Calculated properties

BiCdCs<sub>2</sub>NaTe (Pmc2<sub>1</sub>) | HSE06 hybrid DFT | calculated least direct gap: 1.10 eV
NiAs-type MgSe (P63/mmc) | DD-r2SCANH with spin-orbit coupling | excess of the least direct gap over the band gap by DD-r2SCANH: 0.14 eV
Ca<sub>3</sub>Hf<sub>5</sub>N<sub>8</sub> (R-3m) | r2SCAN meta-GGA | density: 9.37 g/cm³ | energy above competing phases: 19 meV/atom | cohesive energy: 6.60 eV/atom | states at Fermi level: 0.13 per eV per atom
YNi2ScO7 (Imma) | r2SCAN+U | formation energy: -2.21 eV per atom
Ga3AsS3 (R3m), temperature: 300 | r2SCAN+rVV10 | lattice thermal conductivity along c at 300 K by the Boltzmann equation in r2SCAN: 15.12 W/(m K)
Au<sub>3</sub>NbTe<sub>4</sub> (P-43m), temperature: 900, carriers: electrons, doping: 19 | r2SCAN's bands with HSE06's correction to the gap (with spin-orbit coupling) | calculated band gap with spin-orbit coupling: 1.48 eV
K₂AgAlAs₂ (Ibam) | HSE06 hybrid DFT | calculated least direct gap: 1.38 eV | density: 3.94 g/cm³ | energy above competing phases: 1 meV/atom
vacancy-ordered double perovskite Cl<sub>6</sub>Cs<sub>2</sub>Te (Fm-3m) | HSE06 hybrid DFT | assured density-of-states mass of the electrons in HSE06: 2.00 mₑ | least vertical distance from the electrons' band to the next, near its edge, in HSE06, up to 5 eV: 0.64 eV
O<sub>9</sub>Rb<sub>2</sub>Si<sub>4</sub> (P-1) | r2SCAN0 | calculated band gap: 7.08 eV
CdInSbTe (R3m) | r2SCAN+rVV10 | shear modulus: 18 GPa | Young's modulus: 47 GPa
C<sub>5</sub>Hf<sub>4</sub>Sc (I4/m) | r2SCAN meta-GGA | volume: 12.5 Å³ per atom
Ba2SrAl6Si2O16 (C2) | r2SCAN meta-GGA | magnetic moment: 0.00 μB per atom
cubic perovskite PbMoO3 (Pm-3m), compare: mixture | LDA against the same mixture | energy in LDA above the mixture of its competing phases: 66 meV per atom
WRe9Ru2Os3 (P-62m) | r2SCAN meta-GGA | formation energy: -0.03 eV per atom
Si2B3O7N (R32) | r2SCAN meta-GGA | magnetic moment: 0.00 μB per atom
InS (R-3m) | r2SCAN+rVV10 | calculated Kane energy of the transition across the least direct gap: 2.69 eV